According to r²SCAN with HSE06 band edges, Si(001) contacted by Pt2Si, with Al segregation (remark: this method failed its lab check) has an electron barrier of 0.61 eV and a hole barrier of 0.51 eV.

At the r²SCAN with HSE06 band edges level, VRh3 on GaAs(001) (remark: this method failed its lab check) shows an electron barrier of 0.63 eV and a hole barrier of 0.60 eV.

At the r²SCAN with HSE06 band edges level, Si(110) contacted by TiSi, with Hf segregation (remark: this method failed its lab check) shows an electron barrier of 0.46 eV and a hole barrier of 0.66 eV.

According to r²SCAN with HSE06 band edges, In2AsP(001) contacted by WN (remark: this method failed its lab check) has an electron barrier of -0.22 eV and a hole barrier of 0.97 eV.